DFT results

At the HSE06 level, WMoRu2 (P4/mmm) shows an average DOS within approximately ±0.2 eV of the Fermi level of 0.770 states/eV per atom and a Fermi velocity averaged over the Fermi surface of 7.385 10⁵ m/s.

According to r2SCANh, MgHg5S6 (C222) has a calculated bandgap of 0.94 eV.